Relaxed structures from a DFT study of W on Zn's site in MgZn3Se4 (P-43m)

They can include metastable forms and reference structures, such as a clean host or a free molecule. Learned potentials proposed many of the starting structures, and made any amorphous part.

A periodic cell (Mg6Se24WZn17, charge -1, net moment 5 μB), relaxed in HSE06 with forces of up to 0.10 eV/Å left:
48
Lattice="-5.7376 -5.7376 5.7376 -5.7376 5.7376 5.7376 -5.7376 0 -11.4751" pbc="T T T"
Zn -8.594 -0.015 -8.593
Se -7.192 1.485 -7.272
Se -9.984 -1.495 -7.182
Mg -5.732 0.02 -5.833
Zn -8.601 2.816 -5.802
Mg -11.437 -5.717 -5.695
Zn -8.587 -2.92 -5.722
Mg -11.452 -0.104 -5.651
Se -7.134 -1.485 -4.33
Se -9.991 1.447 -4.28
Se -10.004 -4.239 -4.242
W -11.459 -2.449 -2.859
Zn -2.852 -0.052 -2.897
Zn -8.531 -0.014 -2.932
Zn -11.462 2.852 -2.897
Se -4.255 -1.51 -1.489
Se -12.934 1.457 -1.512
Se -7.141 1.48 -1.515
Se -9.98 4.26 -1.509
Se -9.697 -1.442 -1.349
Mg -11.482 -0.135 -0.178
Mg -5.74 -0.042 -0.042
Zn -8.607 2.823 -0.045
Zn -8.452 -2.96 0.056
Se -9.975 -4.322 1.424
Se -12.934 -1.501 1.392
Se -10.036 1.399 1.375
Se -4.293 1.408 1.445
Se -7.191 4.228 1.427
Se -7.135 -1.477 1.511
Zn -11.455 -2.873 2.776
Zn -14.328 -0.014 2.791
Zn -8.591 0.02 2.827
Zn -11.438 2.824 2.811
Zn -5.707 -2.883 2.91
Zn -5.734 2.833 2.859
Se -10.022 -1.472 4.177
Se -12.88 1.403 4.229
Se -7.196 -4.328 4.254
Se -7.159 1.412 4.284
Se -4.304 4.257 4.266
Zn -8.702 -2.953 5.63
Mg -11.439 -0.044 5.718
Zn -8.577 2.828 5.721
Se -7.441 -1.45 7.04
Se -10.03 1.469 7.189
Se -7.198 4.261 7.184
Zn -8.633 -0.018 8.601

A periodic cell (Mg6Se24WZn17, charge -2, net moment 4 μB), relaxed in HSE06 with forces of up to 0.14 eV/Å left:
48
Lattice="-5.7376 -5.7376 5.7376 -5.7376 5.7376 5.7376 -5.7376 0 -11.4751" pbc="T T T"
Se -7.297 1.484 -7.261
Mg -5.789 0.052 -5.852
Zn -8.675 2.874 -5.8
Zn -8.598 -2.823 -5.698
Mg -11.619 -5.474 -5.552
Mg -11.554 -0.088 -5.622
Se -9.735 -4.402 -4.262
Se -7.174 -1.41 -4.284
Se -10.031 1.458 -4.288
W -11.612 -2.932 -3.4
Zn -2.901 -0.062 -3.014
Zn -8.652 -0.023 -2.87
Zn -11.5 2.861 -2.92
Se -10.087 -1.553 -1.613
Se -4.276 -1.483 -1.512
Se -7.184 1.462 -1.539
Se -10.013 4.261 -1.493
Se -7.152 -4.283 -1.442
Se -12.931 1.53 -1.432
Zn -8.645 -2.838 -0.089
Mg -11.464 -0.061 -0.098
Zn -8.602 2.824 -0.057
Mg -5.733 0.007 -0.044
Se -10.029 -4.288 1.36
Se -12.896 -1.543 1.39
Se -7.268 -1.413 1.4
Se -10.038 1.449 1.399
Se -7.183 4.219 1.383
Se -1.537 -1.468 1.486
Se -4.348 1.416 1.516
Zn -11.385 -2.828 2.847
Zn -5.881 -2.847 2.835
Zn -11.486 2.85 2.826
Zn -14.185 -0.114 2.906
Zn -8.707 -0.029 2.893
Zn -5.743 2.892 2.918
Zn -2.994 -0.062 2.951
Se -7.295 -4.352 4.096
Se -9.936 -1.561 4.285
Se -4.389 -1.537 4.332
Se -7.211 1.43 4.263
Se -4.445 4.364 4.409
Mg -11.375 -0.073 5.681
Zn -8.604 2.836 5.724
Zn -7.828 -3.594 6.477
Se -10.112 1.541 7.195
Se -7.535 -1.166 7.262
Zn -8.808 0.16 8.783

A periodic cell (Mg6Se24WZn17, charge -4, net moment 4 μB), relaxed in HSE06 with forces of up to 0.11 eV/Å left:
48
Lattice="-5.7376 -5.7376 5.7376 -5.7376 5.7376 5.7376 -5.7376 0 -11.4751" pbc="T T T"
Zn -8.585 0.042 -8.543
Se -7.163 1.601 -7.293
Mg -5.834 0.069 -5.784
Zn -8.586 3.006 -5.825
Mg -11.386 -5.668 -5.68
Zn -8.619 -2.772 -5.661
Mg -11.458 -0.072 -5.496
Se -10.041 1.738 -4.335
Se -10.058 -4.126 -4.174
Se -7.181 -1.38 -4.206
Se -4.303 1.386 -4.202
Zn -9.503 -0.631 -3.585
Zn -5.756 -2.874 -2.876
W -11.481 -2.152 -2.883
Zn -2.86 -0.077 -2.861
Zn -11.475 3.059 -2.868
Zn -5.834 2.825 -2.816
Zn -13.465 -0.682 -2.047
Se -7.307 1.416 -1.526
Se -4.3 -1.467 -1.438
Se -12.9 1.736 -1.415
Se -9.972 4.386 -1.413
Se -9.723 -1.477 -1.137
Mg -11.545 -0.078 -0.185
Zn -8.583 2.83 -0.051
Mg -5.852 0.033 -0.05
Zn -8.492 -3.009 0.19
Se -1.511 -1.364 1.408
Se -4.329 1.409 1.448
Se -10.062 1.462 1.418
Se -7.197 4.259 1.431
Se -12.917 -1.436 1.499
Se -7.165 -1.443 1.56
Zn -14.363 0.053 2.802
Zn -5.642 -2.877 2.856
Zn -8.632 0.065 2.874
Zn -5.766 2.841 2.887
Se -7.175 -4.333 4.226
Se -10.067 -1.451 4.211
Se -4.299 -1.404 4.3
Se -12.897 1.424 4.31
Se -7.194 1.434 4.33
Zn -8.731 -3.011 5.573
Mg -11.374 0.04 5.814
Zn -8.652 2.829 5.78
Se -7.553 -1.456 6.923
Se -9.929 1.446 7.288
Se -10.098 -1.402 9.948

A periodic cell (Mg6Se24WZn17, charge -4, net moment 2 μB), relaxed in HSE06:
48
Lattice="-5.7376 -5.7376 5.7376 -5.7376 5.7376 5.7376 -5.7376 0 -11.4751" pbc="T T T"
Zn -8.602 0.072 -8.551
Se -7.177 1.605 -7.276
Se -10.027 -1.362 -7.146
Zn -8.592 3.017 -5.862
Mg -5.832 0.068 -5.768
Mg -11.4 -5.661 -5.686
Zn -8.621 -2.734 -5.612
Mg -11.454 -0.099 -5.385
Se -10.013 1.75 -4.342
Se -10.052 -4.129 -4.182
Se -7.195 -1.34 -4.168
Se -4.316 1.393 -4.178
Zn -9.608 -0.643 -3.487
Zn -5.75 -2.862 -2.915
W -11.488 -2.242 -2.86
Zn -2.876 -0.086 -2.858
Zn -5.879 2.886 -2.863
Zn -11.472 2.995 -2.871
Zn -13.375 -0.651 -2.21
Se -7.304 1.462 -1.535
Se -4.303 -1.479 -1.431
Se -12.935 1.76 -1.392
Se -9.989 4.382 -1.424
Se -9.71 -1.57 -1.107
Mg -11.517 -0.089 -0.319
Mg -5.886 0.016 -0.066
Zn -8.594 2.844 -0.043
Zn -8.457 -3.061 0.21
Se -12.94 -1.363 1.434
Se -1.499 -1.359 1.438
Se -10.054 1.447 1.4
Se -4.385 1.401 1.454
Se -7.192 4.257 1.451
Se -7.16 -1.459 1.576
Zn -14.364 0.078 2.83
Zn -5.612 -2.847 2.882
Zn -8.618 0.072 2.879
Zn -5.748 2.868 2.933
Se -7.18 -4.338 4.199
Se -10.074 -1.458 4.183
Se -12.848 1.406 4.305
Se -7.175 1.44 4.358
Zn -8.776 -3.059 5.551
Mg -11.348 0.016 5.824
Zn -8.635 2.841 5.793
Se -7.541 -1.562 6.877
Se -9.928 1.465 7.289
Se -10.05 -1.34 9.926

A periodic cell (Mg6Se24WZn17, charge -3, net moment 3 μB), relaxed in HSE06 with forces of up to 0.16 eV/Å left:
48
Lattice="-5.7376 -5.7376 5.7376 -5.7376 5.7376 5.7376 -5.7376 0 -11.4751" pbc="T T T"
Zn -8.6 0.07 -8.581
Se -7.182 1.587 -7.266
Se -10.002 -1.392 -7.175
Mg -5.817 0.085 -5.756
Zn -8.625 2.945 -5.793
Mg -11.414 -5.656 -5.7
Zn -8.611 -2.789 -5.661
Mg -11.466 -0.058 -5.548
Se -10.046 1.671 -4.303
Se -10.052 -4.155 -4.188
Se -7.204 -1.373 -4.215
Se -4.321 1.418 -4.184
Zn -9.542 -0.689 -3.548
Zn -5.763 -2.852 -2.874
W -11.487 -2.279 -2.859
Zn -2.879 -0.065 -2.858
Zn -11.483 3 -2.86
Zn -5.869 2.878 -2.832
Zn -13.427 -0.688 -2.163
Se -7.314 1.446 -1.544
Se -4.302 -1.46 -1.429
Se -12.918 1.68 -1.412
Se -10.008 4.371 -1.418
Se -9.755 -1.52 -1.128
Mg -11.504 -0.057 -0.167
Mg -5.87 0.044 -0.066
Zn -8.579 2.845 -0.042
Zn -8.488 -3.008 0.208
Se -1.488 -1.369 1.438
Se -4.343 1.429 1.437
Se -10.054 1.483 1.434
Se -12.966 -1.398 1.456
Se -7.193 4.279 1.451
Se -7.156 -1.435 1.564
Zn -5.622 -2.86 2.851
Zn -14.366 0.067 2.86
Zn -8.615 0.076 2.878
Zn -5.729 2.884 2.889
Se -7.172 -4.319 4.204
Se -10.075 -1.435 4.192
Se -12.888 1.431 4.317
Se -7.173 1.481 4.318
Zn -8.742 -3.007 5.549
Mg -11.364 0.042 5.821
Zn -8.651 2.842 5.796
Se -7.484 -1.515 6.889
Se -9.916 1.446 7.301
Se -10.029 -1.376 9.974

A periodic cell (Mg6Se24WZn17, net moment 2 μB), relaxed in HSE06 with forces of up to 0.16 eV/Å left:
48
Lattice="-5.7376 -5.7376 5.7376 -5.7376 5.7376 5.7376 -5.7376 0 -11.4751" pbc="T T T"
Se -7.209 -1.427 -9.994
Se -7.283 1.517 -7.147
Zn -8.519 -2.818 -5.814
Mg -11.49 -0.041 -5.694
Mg -5.738 0.038 -5.743
Zn -8.685 2.895 -5.674
Se -9.869 -4.294 -4.373
Se -7.181 -1.447 -4.279
Se -12.97 -1.518 -4.228
Se -10.038 1.447 -4.239
W -11.444 -3.02 -2.946
Zn -8.612 -0.021 -2.853
Zn -2.869 -0.005 -2.866
Zn -11.472 2.892 -2.873
Zn -5.729 2.857 -2.868
Se -7.182 -4.259 -1.456
Se -10.026 -1.524 -1.486
Se -4.273 -1.465 -1.463
Se -12.91 1.46 -1.5
Se -7.215 1.469 -1.471
Se -10.011 4.308 -1.473
Zn -8.59 -2.862 0.01
Mg -11.484 -0.031 -0.026
Mg -5.748 0 -0.008
Zn -8.617 2.879 -0.009
Se -10.019 1.455 1.439
Se -9.996 -4.268 1.466
Se -12.926 -1.485 1.467
Se -7.205 -1.452 1.475
Se -4.297 1.469 1.462
Se -7.207 4.269 1.469
Zn -5.746 -2.868 2.871
Zn -14.282 -0.008 2.877
Zn -8.613 0.013 2.871
Zn -2.904 0.023 2.883
Zn -11.462 2.867 2.854
Zn -5.755 2.857 2.884
Se -7.218 -4.258 4.273
Se -10.019 -1.453 4.268
Se -4.285 -1.459 4.274
Se -7.203 1.448 4.306
Se -4.305 4.277 4.282
Mg -5.754 -5.715 5.732
Zn -8.635 -2.864 5.73
Mg -11.473 0.003 5.753
Zn -8.601 2.881 5.751
Se -10.009 1.476 7.213
Zn -8.623 -0.008 8.612

A periodic cell (Mg6Se24WZn17, net moment 4 μB), relaxed in HSE06:
48
Lattice="-5.7376 -5.7376 5.7376 -5.7376 5.7376 5.7376 -5.7376 0 -11.4751" pbc="T T T"
Se -7.203 -1.426 -9.984
Se -9.99 -1.46 -7.195
Se -7.319 1.54 -7.133
Zn -8.482 -2.831 -5.828
Mg -5.737 0.066 -5.768
Mg -11.484 -5.673 -5.703
Zn -8.719 2.899 -5.658
Se -9.863 -4.227 -4.366
Se -7.157 -1.444 -4.293
Se -10.05 1.416 -4.23
W -11.467 -2.901 -2.909
Zn -8.595 -0.044 -2.862
Zn -2.868 -0.025 -2.866
Zn -11.469 2.882 -2.875
Zn -5.759 2.853 -2.889
Se -7.164 -4.264 -1.455
Se -4.27 -1.473 -1.455
Se -12.893 1.419 -1.515
Se -7.222 1.463 -1.474
Se -10.013 4.314 -1.487
Se -9.911 -1.547 -1.398
Mg -11.458 -0.056 -0.023
Mg -5.757 -0.007 -0.009
Zn -8.625 2.884 -0.021
Zn -8.521 -2.904 0.082
Se -10.013 1.46 1.437
Se -9.997 -4.281 1.483
Se -12.956 -1.472 1.462
Se -7.172 -1.45 1.517
Se -4.313 1.469 1.46
Se -7.211 4.26 1.46
Zn -5.719 -2.87 2.895
Zn -14.3 0.027 2.874
Zn -8.614 0.02 2.872
Zn -2.897 0.04 2.872
Zn -11.454 2.869 2.854
Zn -5.761 2.864 2.884
Se -10.056 -1.451 4.226
Se -7.216 -4.275 4.258
Se -7.21 1.46 4.302
Se -4.326 4.286 4.297
Zn -8.703 -2.908 5.653
Mg -5.763 -0.052 5.762
Mg -11.464 -0.003 5.756
Zn -8.596 2.885 5.763
Se -7.327 -1.535 7.132
Se -10.001 1.471 7.22
Zn -8.634 -0.036 8.615

A periodic cell (Mg6Se24WZn17, charge +1, net moment 1 μB), relaxed in HSE06:
48
Lattice="-5.7376 -5.7376 5.7376 -5.7376 5.7376 5.7376 -5.7376 0 -11.4751" pbc="T T T"
Se -7.217 1.474 -7.217
Zn -8.566 -2.83 -5.781
Mg -5.697 -0.013 -5.73
Zn -8.642 2.906 -5.704
Se -9.992 -4.261 -4.264
Se -7.189 -1.464 -4.283
Se -10.013 1.459 -4.278
W -11.475 -2.871 -2.873
Zn -8.561 0.033 -2.908
Zn -2.867 -0.019 -2.873
Zn -11.473 2.869 -2.874
Zn -5.728 2.861 -2.861
Se -7.186 -4.273 -1.474
Se -9.991 -1.485 -1.487
Se -4.269 -1.474 -1.47
Se -12.933 1.46 -1.47
Se -7.201 1.464 -1.469
Se -10.007 4.257 -1.47
Zn -8.563 -2.917 0.033
Mg -11.488 0.009 0.015
Mg -5.737 -0.011 -0.011
Mg -0.036 -0.013 -0.014
Zn -8.601 2.86 0.002
Se -10.005 -4.274 1.472
Se -12.934 -1.471 1.468
Se -7.204 -1.468 1.459
Se -9.999 1.452 1.458
Se -4.285 1.464 1.467
Se -7.205 4.263 1.463
Zn -2.9 -0.037 2.823
Zn -5.744 -2.877 2.852
Zn -14.309 -0.036 2.907
Zn -8.605 -0.012 2.865
Zn -11.452 2.862 2.86
Zn -5.756 2.861 2.87
Se -7.203 -4.274 4.257
Se -10.007 -1.467 4.272
Se -4.277 -1.47 4.263
Se -7.21 1.452 4.272
Se -4.284 4.274 4.275
Zn -8.648 -2.918 5.694
Mg -11.475 -0.011 5.744
Mg -5.723 0.009 5.714
Zn -8.608 2.861 5.726
Se -7.221 -1.485 7.215
Se -10.008 1.465 7.198
Se -7.202 4.256 7.199
Zn -8.648 0.033 8.636

A periodic cell (Mg6Se24WZn17, charge +1, net moment 3 μB), relaxed in HSE06:
48
Lattice="-5.7376 -5.7376 5.7376 -5.7376 5.7376 5.7376 -5.7376 0 -11.4751" pbc="T T T"
Se -7.202 -1.461 -10.003
Se -10.018 -1.486 -7.192
Se -7.324 1.498 -7.21
Zn -8.511 -2.818 -5.798
Mg -5.718 0.031 -5.77
Mg -11.491 -5.708 -5.713
Mg -11.483 -0.029 -5.719
Zn -8.698 2.919 -5.686
Se -9.88 -4.246 -4.272
Se -7.155 -1.449 -4.298
Se -10.026 1.443 -4.256
W -11.474 -2.908 -2.878
Zn -8.527 0.035 -2.921
Zn -2.866 -0.015 -2.872
Zn -11.473 2.872 -2.874
Zn -5.723 2.859 -2.869
Se -7.161 -4.277 -1.47
Se -9.922 -1.505 -1.516
Se -4.264 -1.475 -1.473
Se -12.921 1.446 -1.489
Se -7.199 1.478 -1.469
Se -10.008 4.276 -1.48
Zn -8.535 -2.927 0.035
Mg -11.468 -0.029 -0.026
Mg -5.746 -0.018 -0.019
Zn -8.61 2.866 0.001
Se -12.928 -1.488 1.449
Se -10.008 1.441 1.442
Se -10.001 -4.272 1.46
Se -7.204 -1.466 1.469
Se -4.309 1.459 1.461
Se -7.208 4.261 1.466
Zn -2.942 -0.046 2.815
Zn -5.748 -2.875 2.861
Zn -14.263 -0.049 2.917
Zn -8.605 -0.002 2.865
Zn -11.444 2.861 2.852
Zn -5.763 2.86 2.876
Se -7.207 -4.27 4.271
Se -10.008 -1.465 4.261
Se -7.201 1.442 4.287
Se -4.318 4.289 4.29
Zn -8.675 -2.926 5.693
Zn -8.599 2.868 5.727
Mg -11.465 -0.018 5.751
Se -7.296 -1.5 7.247
Se -10.013 1.482 7.198
Zn -8.686 0.04 8.652

A periodic cell (Mg6Se24WZn17, charge +4), relaxed in DD-RSH-CAM with forces of up to 0.13 eV/Å left:
48
Lattice="-5.7376 -5.7376 5.7376 -5.7376 5.7376 5.7376 -5.7376 0 -11.4751" pbc="T T T"
Se -7.131 1.554 -7.283
Zn -8.427 -2.675 -5.91
Mg -5.618 -0.048 -5.667
Zn -8.781 3.059 -5.575
Se -7.163 -1.467 -4.265
Se -10.032 1.435 -4.288
Se -12.912 4.237 -4.282
Se -10.095 -4.172 -4.182
Se -12.877 -1.545 -4.176
Zn -8.414 0.175 -3.019
W -11.48 -2.854 -2.863
Zn -2.868 -0.04 -2.869
Zn -11.472 2.853 -2.874
Zn -5.726 2.868 -2.799
Se -10.077 -1.542 -1.555
Se -7.168 -4.238 -1.483
Se -12.916 1.441 -1.456
Se -10.042 4.236 -1.456
Se -4.263 -1.452 -1.446
Se -7.197 1.47 -1.42
Mg -0.122 -0.046 -0.067
Mg -5.726 -0.008 -0.014
Zn -8.608 2.859 0.034
Mg -11.531 0.059 0.09
Zn -8.431 -3.058 0.197
Se -7.193 -1.425 1.446
Se -7.215 4.284 1.446
Se -10.037 -4.264 1.511
Se -12.916 -1.471 1.482
Se -9.989 1.431 1.455
Se -4.308 1.5 1.481
Zn -3.031 -0.163 2.646
Zn -5.751 -2.867 2.797
Zn -8.607 -0.02 2.869
Zn -11.374 2.861 2.872
Zn -5.84 2.861 2.864
Zn -14.18 -0.167 3.095
Se -7.176 -4.262 4.227
Se -4.299 -1.469 4.258
Se -10.026 -1.423 4.29
Se -7.224 1.43 4.283
Se -4.322 4.272 4.266
Zn -8.789 -3.061 5.532
Mg -5.688 0.054 5.65
Zn -8.606 2.86 5.702
Mg -11.491 -0.008 5.753
Se -10.018 1.471 7.157
Zn -8.807 0.18 8.762

A periodic cell (Mg6Se24WZn17, charge +3, net moment 1 μB), relaxed in DD-RSH-CAM:
48
Lattice="-5.7376 -5.7376 5.7376 -5.7376 5.7376 5.7376 -5.7376 0 -11.4751" pbc="T T T"
Se -7.183 1.517 -7.294
Zn -8.499 -2.741 -5.853
Mg -5.651 -0.024 -5.695
Zn -8.712 2.999 -5.628
Se -7.173 -1.46 -4.288
Se -10.028 1.445 -4.296
Se -12.913 4.247 -4.291
Se -10.03 -4.215 -4.18
Se -12.921 -1.521 -4.181
Zn -8.485 0.111 -2.982
W -11.477 -2.862 -2.866
Zn -2.867 -0.035 -2.87
Zn -11.472 2.866 -2.872
Zn -5.732 2.866 -2.813
Se -10.026 -1.519 -1.56
Se -7.166 -4.255 -1.473
Se -4.265 -1.464 -1.459
Se -10.032 4.248 -1.452
Se -12.918 1.449 -1.449
Se -7.207 1.456 -1.443
Mg -5.729 -0.012 -0.023
Mg -0.082 -0.022 -0.046
Zn -8.602 2.858 0.023
Zn -8.487 -3.011 0.134
Mg -11.516 0.031 0.064
Se -7.197 -1.442 1.441
Se -9.995 1.429 1.448
Se -10.033 -4.269 1.498
Se -12.928 -1.462 1.486
Se -4.303 1.482 1.467
Se -7.206 4.273 1.455
Zn -2.959 -0.1 2.707
Zn -5.738 -2.873 2.806
Zn -8.605 -0.021 2.866
Zn -11.404 2.862 2.857
Zn -5.803 2.859 2.872
Zn -14.251 -0.097 3.024
Se -7.175 -4.268 4.235
Se -4.282 -1.463 4.248
Se -10.012 -1.441 4.292
Se -7.212 1.427 4.283
Se -4.303 4.279 4.281
Zn -8.719 -3.009 5.598
Mg -5.695 0.028 5.669
Zn -8.604 2.856 5.706
Mg -11.481 -0.012 5.756
Se -9.999 1.456 7.174
Zn -8.721 0.108 8.713

A periodic cell (Mg6Se24WZn17, charge +2, net moment 2 μB), relaxed in DD-RSH-CAM:
48
Lattice="-5.7376 -5.7376 5.7376 -5.7376 5.7376 5.7376 -5.7376 0 -11.4751" pbc="T T T"
Se -7.191 1.489 -7.224
Zn -8.546 -2.784 -5.801
Mg -5.679 -0.02 -5.71
Zn -8.671 2.954 -5.675
Se -7.181 -1.457 -4.281
Se -10.02 1.456 -4.287
Se -10.03 -4.244 -4.246
Se -12.93 -1.489 -4.248
W -11.48 -2.861 -2.865
Zn -2.87 -0.019 -2.869
Zn -8.531 0.069 -2.94
Zn -11.476 2.869 -2.869
Zn -5.734 2.867 -2.832
Se -7.176 -4.266 -1.468
Se -10.026 -1.488 -1.489
Se -4.273 -1.458 -1.456
Se -10.024 4.257 -1.455
Se -12.932 1.458 -1.45
Se -7.207 1.457 -1.447
Mg -11.505 0.029 0.043
Mg -5.737 -0.009 -0.011
Mg -0.062 -0.018 -0.026
Zn -8.605 2.862 0.019
Zn -8.539 -2.957 0.076
Se -7.203 -1.451 1.447
Se -10.027 -4.271 1.484
Se -12.933 -1.455 1.477
Se -10.005 1.443 1.456
Se -4.3 1.471 1.467
Se -7.204 4.278 1.457
Zn -5.742 -2.871 2.831
Zn -2.928 -0.06 2.769
Zn -8.607 -0.01 2.868
Zn -11.432 2.867 2.867
Zn -5.781 2.866 2.869
Zn -14.288 -0.058 2.968
Se -7.188 -4.271 4.252
Se -4.283 -1.454 4.262
Se -10.013 -1.449 4.29
Se -7.209 1.443 4.28
Se -4.299 4.282 4.281
Zn -8.677 -2.958 5.659
Mg -11.48 -0.009 5.749
Mg -5.711 0.029 5.696
Zn -8.61 2.862 5.716
Se -10.007 1.457 7.184
Se -7.191 4.256 7.192
Zn -8.684 0.069 8.677

A periodic cell (Mg6Se24WZn17), relaxed in DD-RSH-CAM:
48
Lattice="-5.7376 -5.7376 5.7376 -5.7376 5.7376 5.7376 -5.7376 0 -11.4751" pbc="T T T"
Se -7.213 -1.448 -9.996
Se -10.032 -1.455 -7.172
Se -7.226 1.474 -7.186
Zn -8.589 -2.856 -5.737
Mg -5.737 0.014 -5.734
Zn -8.645 2.881 -5.717
Se -10.007 -4.265 -4.268
Se -7.19 -1.446 -4.273
Se -10.03 1.461 -4.258
W -11.485 -2.855 -2.861
Zn -5.737 -2.862 -2.863
Zn -8.591 0.016 -2.863
Zn -2.876 0.006 -2.86
Zn -11.485 2.882 -2.858
Se -7.19 -4.272 -1.453
Se -10.005 -1.455 -1.452
Se -12.94 1.462 -1.459
Se -7.196 1.478 -1.455
Se -10.021 4.29 -1.457
Se -4.285 -1.45 -1.449
Zn -8.588 -2.864 0.014
Mg -11.481 0.011 0.007
Mg -5.749 0.007 0.006
Mg -0.024 0.014 0.018
Zn -8.615 2.88 0.002
Se -10.012 -4.267 1.463
Se -12.939 -1.457 1.457
Se -7.202 -1.446 1.477
Se -10.019 1.469 1.463
Se -4.301 1.465 1.472
Se -7.207 4.285 1.467
Zn -11.474 -2.862 2.863
Zn -5.754 -2.859 2.892
Zn -14.331 0 2.875
Zn -8.614 0.012 2.878
Zn -2.902 0.002 2.885
Zn -5.753 2.877 2.881
Se -7.217 -4.266 4.293
Se -10.029 -1.445 4.279
Se -7.211 1.471 4.292
Se -4.306 4.293 4.295
Zn -8.642 -2.862 5.74
Mg -11.481 0.007 5.752
Mg -5.753 0.014 5.752
Zn -8.615 2.881 5.752
Se -7.23 -1.454 7.21
Se -10.034 1.48 7.21
Zn -8.642 0.018 8.62

A periodic cell (Mg6Se24WZn17, charge -1, net moment 5 μB), relaxed in DD-RSH-CAM with forces of up to 0.11 eV/Å left:
48
Lattice="-5.7376 -5.7376 5.7376 -5.7376 5.7376 5.7376 -5.7376 0 -11.4751" pbc="T T T"
Zn -8.591 -0.01 -8.592
Se -7.177 1.479 -7.269
Se -9.987 -1.487 -7.175
Mg -5.731 0.018 -5.834
Zn -8.598 2.815 -5.806
Mg -11.439 -5.717 -5.694
Zn -8.589 -2.922 -5.717
Mg -11.455 -0.1 -5.657
Se -7.127 -1.478 -4.335
Se -9.999 1.443 -4.288
Se -10.019 -4.244 -4.245
W -11.459 -2.446 -2.858
Zn -2.852 -0.053 -2.897
Zn -8.536 -0.014 -2.932
Zn -11.462 2.854 -2.897
Se -4.261 -1.506 -1.481
Se -12.927 1.452 -1.504
Se -7.136 1.473 -1.511
Se -9.984 4.265 -1.504
Se -9.706 -1.437 -1.339
Mg -11.478 -0.13 -0.172
Mg -5.741 -0.043 -0.042
Zn -8.607 2.82 -0.046
Zn -8.455 -2.964 0.056
Se -9.982 -4.33 1.42
Se -12.931 -1.493 1.386
Se -10.043 1.395 1.373
Se -4.299 1.4 1.44
Se -7.185 4.232 1.42
Se -7.13 -1.473 1.504
Zn -11.456 -2.873 2.774
Zn -14.332 -0.008 2.789
Zn -8.592 0.022 2.827
Zn -11.44 2.824 2.812
Zn -5.706 -2.883 2.912
Zn -5.732 2.833 2.859
Se -10.027 -1.468 4.184
Se -12.875 1.395 4.234
Se -7.19 -4.336 4.258
Se -7.153 1.409 4.286
Se -4.31 4.264 4.272
Zn -8.7 -2.956 5.63
Mg -11.438 -0.045 5.718
Zn -8.576 2.826 5.722
Se -7.431 -1.446 7.03
Se -10.036 1.462 7.185
Se -7.194 4.266 7.178
Zn -8.628 -0.02 8.6

A periodic cell (Mg6Se24WZn17, charge -2, net moment 4 μB), relaxed in DD-RSH-CAM:
48
Lattice="-5.7376 -5.7376 5.7376 -5.7376 5.7376 5.7376 -5.7376 0 -11.4751" pbc="T T T"
Se -7.289 1.484 -7.263
Mg -5.795 0.053 -5.854
Zn -8.665 2.879 -5.798
Zn -8.606 -2.824 -5.691
Mg -11.561 -0.079 -5.633
Mg -11.625 -5.466 -5.547
Se -9.726 -4.43 -4.265
Se -7.166 -1.406 -4.291
Se -10.037 1.456 -4.302
W -11.603 -2.925 -3.415
Zn -2.905 -0.067 -3.019
Zn -8.656 -0.022 -2.878
Zn -11.5 2.862 -2.922
Se -10.092 -1.544 -1.603
Se -4.281 -1.482 -1.508
Se -7.186 1.45 -1.533
Se -10.02 4.259 -1.479
Se -12.929 1.53 -1.424
Zn -8.643 -2.849 -0.094
Mg -11.47 -0.056 -0.096
Mg -5.733 0.008 -0.048
Zn -8.606 2.813 -0.049
Se -10.036 -4.296 1.353
Se -12.876 -1.538 1.398
Se -7.267 -1.407 1.383
Se -10.042 1.428 1.406
Se -7.182 4.22 1.375
Se -1.533 -1.465 1.479
Se -4.359 1.419 1.507
Zn -5.883 -2.839 2.831
Zn -11.487 2.847 2.824
Zn -11.376 -2.84 2.86
Zn -14.177 -0.124 2.923
Zn -2.988 -0.054 2.942
Zn -8.697 -0.039 2.903
Zn -5.744 2.899 2.916
Se -7.287 -4.361 4.09
Se -9.928 -1.568 4.311
Se -4.394 -1.529 4.332
Se -12.867 1.438 4.306
Se -7.208 1.431 4.266
Se -4.452 4.369 4.423
Mg -11.367 -0.079 5.693
Zn -8.604 2.836 5.725
Zn -7.857 -3.554 6.441
Se -10.115 1.541 7.19
Se -7.541 -1.148 7.254
Zn -8.819 0.166 8.793

A periodic cell (Mg6Se24WZn17, charge -3, net moment 3 μB), relaxed in DD-RSH-CAM:
48
Lattice="-5.7376 -5.7376 5.7376 -5.7376 5.7376 5.7376 -5.7376 0 -11.4751" pbc="T T T"
Zn -8.604 0.076 -8.588
Se -7.175 1.579 -7.263
Se -10.012 -1.374 -7.17
Mg -5.811 0.084 -5.753
Zn -8.609 2.963 -5.803
Mg -11.421 -5.655 -5.705
Zn -8.626 -2.772 -5.65
Mg -11.469 -0.061 -5.533
Se -10.05 1.685 -4.32
Se -10.058 -4.163 -4.192
Se -7.193 -1.36 -4.212
Se -4.318 1.411 -4.18
Zn -9.513 -0.648 -3.508
Zn -5.756 -2.852 -2.878
W -11.487 -2.269 -2.859
Zn -2.877 -0.081 -2.858
Zn -11.483 3.007 -2.86
Zn -5.879 2.871 -2.839
Zn -13.457 -0.648 -2.202
Se -7.325 1.425 -1.55
Se -4.305 -1.468 -1.414
Se -12.918 1.691 -1.396
Se -10.008 4.377 -1.411
Se -9.739 -1.518 -1.112
Mg -11.502 -0.06 -0.181
Mg -5.878 0.035 -0.074
Zn -8.588 2.834 -0.047
Zn -8.471 -3.018 0.215
Se -1.485 -1.363 1.43
Se -4.368 1.422 1.427
Se -10.058 1.464 1.43
Se -7.189 4.269 1.433
Se -12.957 -1.378 1.453
Se -7.141 -1.437 1.561
Zn -5.611 -2.866 2.856
Zn -14.362 0.074 2.867
Zn -8.615 0.065 2.878
Zn -5.735 2.884 2.894
Se -7.174 -4.323 4.199
Se -10.091 -1.436 4.195
Se -12.861 1.424 4.327
Se -7.171 1.463 4.325
Zn -8.759 -3.017 5.542
Mg -11.355 0.035 5.83
Zn -8.642 2.832 5.801
Se -7.499 -1.514 6.874
Se -9.904 1.423 7.306
Se -10.04 -1.364 9.971
